orthorhombic Sr3YSe4 (space group Cmmm, no. 65) | r2SCAN+rVV10 | elastic constant C44 25.1 GPa | elastic constant C55 61.3 GPa | elastic constant C66 25.7 GPa
C16H10AgClN2O4 (space group Pc) | r2SCAN+rVV10 | elastic constant C11 22.8 GPa | elastic constant C12 13.2 GPa | elastic constant C13 11.9 GPa | elastic constant C22 18.1 GPa | elastic constant C23 12.4 GPa | elastic constant C33 33.9 GPa
MnPd6Pt (space group Fm-3m) | DFT (r2SCAN) | elastic constant C11 241 GPa | elastic constant C12 160 GPa | elastic constant C44 89.1 GPa
tetragonal PrVO4 (space group I4_1/amd, no. 141) | DFT (r2SCAN) | elastic constant C11 223 GPa | elastic constant C12 37.4 GPa | elastic constant C13 79.3 GPa | elastic constant C33 303 GPa | elastic constant C44 39.6 GPa | elastic constant C66 8.4 GPa
triclinic MnTa3(PO4)6 (space group P1, no. 1) | r2SCAN+U | elastic constant C11 128 GPa | elastic constant C12 29.2 GPa | elastic constant C13 46.4 GPa | elastic constant C22 127 GPa | elastic constant C23 47.0 GPa | elastic constant C33 73.3 GPa
orthorhombic La3SbN2 (space group Pmmn, no. 59) | DFT (r2SCAN) | elastic constant C44 22.4 GPa | elastic constant C55 52.6 GPa | elastic constant C66 30.9 GPa
triclinic FeSeCl7 (space group P1, no. 1) | r2SCAN+U+rVV10 | elastic constant C44 7.5 GPa | elastic constant C55 7.2 GPa | elastic constant C66 8.9 GPa | elastic constant C14 0.2 GPa | elastic constant C15 -1.1 GPa | elastic constant C16 1.5 GPa
monoclinic HfAu9 (space group C2/m, no. 12) | DFT (r2SCAN) | elastic constant C46 3.8 GPa